When BiCa2SbSe4F2 (Imma) is calculated with HSE06+D3(BJ) (remark: doubtful: it includes the strain energy of another functional's geometry), the alloy formation enthalpy from the P4/nmm parent compounds CaBiSe2F and CaSbSe2F is 5.149 meV per atom.